ordered Hf0.5Ti0.5Al2 (F-43m) by hybrid DFT (HSE06) → density of states within about 0.2 eV of the Fermi level 0.209 states/eV per atom, shear modulus (Hill average) 101.6 GPa, Young's modulus (Hill average) 239.0 GPa, elastic constant C11 270.5 GPa, elastic constant C12 49.36 GPa, elastic constant C44 95.95 GPa